First-principles data

indium cluster (n = 3) on a monolayer MoTe₂ support, most stable three-dimensional or standing geometry | r²SCAN+rVV10 | smallest In-In separation within the cluster: 2.99 Å | minimum distance to surface Te atoms: 3.18 Å | qB(cluster): 0.44 e | net spin magnetisation of the cluster by Hirshfeld partitioning: 2.0 μB | E_adh (vs. isolated cluster at its as-adsorbed geometry, positive if bound): 1.15 eV